{"compound": "alpha-cadmium sulphate", "space_group": "Pmn2₁", "method": "r²SCAN", "remark": "signs depend on the cell's orientation", "piezoelectric strain coefficient (d15) [pC/N]": -12.0, "piezoelectric strain coefficient (d24) [pC/N]": -1.2, "piezoelectric strain coefficient (d31) [pC/N]": -20.9, "piezoelectric strain coefficient (d32) [pC/N]": 16.7, "piezoelectric strain coefficient (d33) [pC/N]": 21.6}
{"compound": "chalcopyrite MgSiAs2", "space_group": "I-42d", "method": "r²SCAN", "remark": "signs depend on the cell's orientation", "piezoelectric strain coefficient (d14) [pC/N]": 2.0, "piezoelectric strain coefficient (d36) [pC/N]": 4.8}
{"compound": "CuAlSeS", "space_group": "I2₁2₁2₁", "method": "r²SCAN", "remark": "signs depend on the cell's orientation", "piezoelectric strain coefficient (d14) [pC/N]": -1.8, "piezoelectric strain coefficient (d25) [pC/N]": -1.9, "piezoelectric strain coefficient (d36) [pC/N]": -1.7}
{"compound": "Bi₃AlS₆", "space_group": "Cmc2₁", "method": "r²SCAN+rVV10 and r²SCAN", "remark": "signs depend on the cell's orientation", "piezoelectric strain coefficient (d15) [pC/N]": -76.5, "piezoelectric strain coefficient (d24) [pC/N]": -45.4, "piezoelectric strain coefficient (d31) [pC/N]": -21.3, "piezoelectric strain coefficient (d32) [pC/N]": -20.9, "piezoelectric strain coefficient (d33) [pC/N]": 26.0}
{"compound": "ZnIn₂TeS₃", "space_group": "P1", "method": "r²SCAN+rVV10 and r²SCAN", "remark": "signs depend on the cell's orientation", "piezoelectric strain coefficient (d31) [pC/N]": -3.0, "piezoelectric strain coefficient (d32) [pC/N]": 1.8, "piezoelectric strain coefficient (d33) [pC/N]": 0.7, "piezoelectric strain coefficient (d34) [pC/N]": -1.9, "piezoelectric strain coefficient (d35) [pC/N]": -3.3, "piezoelectric strain coefficient (d36) [pC/N]": 8.8}
{"compound": "MnCrV₄O₁₂", "space_group": "P1", "method": "PBEsol+U", "remark": "signs depend on the cell's orientation", "piezoelectric strain coefficient (d21) [pC/N]": -5.9, "piezoelectric strain coefficient (d22) [pC/N]": 0.3, "piezoelectric strain coefficient (d23) [pC/N]": 3.2, "piezoelectric strain coefficient (d24) [pC/N]": 6.2, "piezoelectric strain coefficient (d25) [pC/N]": -1.8, "piezoelectric strain coefficient (d26) [pC/N]": 3.7}
{"compound": "CaLa₃Co₂O₈", "space_group": "Cm", "method": "r²SCAN+U and HSE06", "remark": "signs depend on the cell's orientation", "piezoelectric strain coefficient (d31) [pC/N]": -0.1, "piezoelectric strain coefficient (d32) [pC/N]": -0.1, "piezoelectric strain coefficient (d33) [pC/N]": -1.3, "piezoelectric strain coefficient (d35) [pC/N]": 1.3}
{"compound": "AgMgVO₄", "space_group": "I4̄", "method": "r²SCAN", "remark": "signs depend on the cell's orientation", "piezoelectric strain coefficient (d14) [pC/N]": -8.9, "piezoelectric strain coefficient (d15) [pC/N]": 0.8, "piezoelectric strain coefficient (d31) [pC/N]": 4.5, "piezoelectric strain coefficient (d36) [pC/N]": -18.0}
{"compound": "Ca₃Sn₂O₇", "space_group": "Cmc2₁", "method": "r²SCAN", "remark": "signs depend on the cell's orientation", "piezoelectric strain coefficient (d15) [pC/N]": -1.1, "piezoelectric strain coefficient (d24) [pC/N]": 0.8, "piezoelectric strain coefficient (d31) [pC/N]": -1.8, "piezoelectric strain coefficient (d32) [pC/N]": -1.4, "piezoelectric strain coefficient (d33) [pC/N]": 3.1}
{"compound": "ZnInF₄", "space_group": "P1", "method": "r²SCAN", "remark": "signs depend on the cell's orientation", "piezoelectric strain coefficient (d21) [pC/N]": 2.6, "piezoelectric strain coefficient (d22) [pC/N]": -0.1, "piezoelectric strain coefficient (d23) [pC/N]": -5.7, "piezoelectric strain coefficient (d24) [pC/N]": 11.3, "piezoelectric strain coefficient (d25) [pC/N]": 2.2, "piezoelectric strain coefficient (d26) [pC/N]": 3.7}
{"compound": "MgAl2Te4", "space_group": "I-4", "method": "r²SCAN+rVV10 and r²SCAN", "remark": "signs depend on the cell's orientation", "piezoelectric strain coefficient (d14) [pC/N]": 4.1, "piezoelectric strain coefficient (d15) [pC/N]": -0.4, "piezoelectric strain coefficient (d31) [pC/N]": -0.9, "piezoelectric strain coefficient (d36) [pC/N]": 6.3}
{"compound": "TlV₅S₈", "space_group": "Cm", "method": "r²SCAN and HSE06", "remark": "signs depend on the cell's orientation", "piezoelectric strain coefficient (d31) [pC/N]": 1.2, "piezoelectric strain coefficient (d32) [pC/N]": 0.3, "piezoelectric strain coefficient (d33) [pC/N]": -1.0, "piezoelectric strain coefficient (d35) [pC/N]": -3.4}
{"compound": "SrMgSi₂P₄", "space_group": "I4̄", "method": "r²SCAN", "remark": "signs depend on the cell's orientation", "piezoelectric strain coefficient (d14) [pC/N]": 8.4, "piezoelectric strain coefficient (d15) [pC/N]": 1.4, "piezoelectric strain coefficient (d31) [pC/N]": 3.7, "piezoelectric strain coefficient (d36) [pC/N]": 55.5}
{"compound": "Ge3N4", "space_group": "P31c", "method": "r²SCAN", "remark": "signs depend on the cell's orientation", "piezoelectric strain coefficient (d11) [pC/N]": -0.3, "piezoelectric strain coefficient (d15) [pC/N]": -0.5, "piezoelectric strain coefficient (d31) [pC/N]": -0.1, "piezoelectric strain coefficient (d33) [pC/N]": 0.5}
{"compound": "MgCdZn2S4", "space_group": "I-42m", "method": "r²SCAN", "remark": "signs depend on the cell's orientation", "piezoelectric strain coefficient (d14) [pC/N]": 7.4, "piezoelectric strain coefficient (d36) [pC/N]": 4.7}
{"compound": "Ca₂MoO₅", "space_group": "C2", "method": "r²SCAN", "remark": "signs depend on the cell's orientation", "piezoelectric strain coefficient (d14) [pC/N]": -3.5, "piezoelectric strain coefficient (d16) [pC/N]": -1.2, "piezoelectric strain coefficient (d21) [pC/N]": -3.1, "piezoelectric strain coefficient (d22) [pC/N]": 11.1, "piezoelectric strain coefficient (d23) [pC/N]": -4.3, "piezoelectric strain coefficient (d25) [pC/N]": -2.3}